Formula & Symmetry & Theory & Formation energy [eV per atom] \\
\hline
trigonal SrLaAu$_{2}$P$_{2}$ (strontium lanthanum gold phosphide) & P$\bar{3}$m1, no. 164 & RPA@r2SCAN & -0.97 \\